| Formula | Space group | Theory | Remark | Result |
|---|---|---|---|---|
| monoclinic KO5TcV | P21/m, No. 11 | r2SCAN+U | - | total magnetic moment per atom 0.12 μ_B/atom |
| tetragonal Ca4O5Sr | I4/m, No. 87 | DFT-HSE06 | - | average volume per atom 14.5 Å^3/atom |
| rhombohedral I3RbSi | R3m, No. 160 | r2SCAN+rVV10 | - | total magnetic moment per atom 0.00 μ_B/atom |
| hexagonal B2DyIr3 | P6/mmm, No. 191 | DFT-PBE | 4f moments left out | total magnetic moment per atom 0.00 μ_B/atom |
| Pa2UAl | P42/mmc | DFT-r2SCAN | - | ρ_calc 13.37 g/cm³; decomposition energy (negative if stable) 91 meV atom⁻¹; cohesive energy Ec 5.51 eV/atom; DOS at EF 1.67 per eV per atom |
| PrFe2B6 | Cmmm | DFT-PBE | - | E_form -0.42 eV/atom |
| CsCl-type RhZn | - | DFT-PBE | - | modulus of rigidity (G) 73.9 GPa; Young's modulus 194 GPa |
| elpasolite CeCl6Cs2Na | - | DFT-r2SCAN | - | total magnetic moment per atom 0.10 μ_B/atom |
| orthorhombic NbSb2Ti3 | Immm, No. 71 | DFT-PBE | - | bulk modulus K 117 GPa |
| tetragonal CoF3 | I41/a, No. 88 | r2SCAN+U | - | largest altermagnetic splitting between spin-up and spin-down bands 0.27 eV; average altermagnetic (AM) splitting of opposite-spin bands 0.057 eV; energy gain of the most stable altermagnetic configuration over the lowest non-altermagnetic one 7.4 meV per magnetic atom |
| cubic Cs2F6Hf | Fm-3m, No. 225 | HSEsol | - | E_form -3.57 eV/atom |
| monoclinic Br2S2V | C2/m, No. 12 | r2SCAN+rVV10 | - | average volume per atom 23.6 Å^3/atom |